Calculated properties

Ge5Si (P3m1) / Tersoff (force field) (remark: without LO-TO splitting) / top optical phonon 425 cm-1
Heusler FeCo2Si, (001) plane strained biaxially by -0.5% / DFT (PBE) (remark: doubtful) / density of states within about 0.2 eV of the Fermi level 0.761 states/eV per atom / spin polarisation near the Fermi level -53.30 %
Al4PAs2Sb (Cm) / PBE0 / calculated smallest direct gap 2.367 eV
KSn2AsBr2 (P-6m2) / DFT (PBEsol) / bulk modulus 31 GPa
cubic WO3 / AM05 (remark: doubtful: it includes the strain energy of another functional's geometry) / energy relative to the P21/c structure 21.25 meV/atom
HfZr3S8 (Pm) / MACE-MPA-0 (machine-learned potential) / lowest optical phonon at the zone centre (negative if imaginary) 63.17 cm⁻¹
TlGaSeTe (P4mm) / DFT (PBEsol) / lattice constant a 3.413 Å / lattice constant c 8.701 Å / density 7.877 g/cm³ / mean distance to the nearest neighbour 3.048 Å / shortest distance from Se to its first shell of neighbours 2.683 Å / longest distance from Se to its first shell of neighbours 2.683 Å
CdHgZnTe3 (P3m1), (0001) plane strained biaxially by -3.6% / PET-MAD-S 1.6 (machine-learned potential) / energy relative to the unstrained cell 20.63 meV/atom / mean in-plane stress, positive in tension -2.886 GPa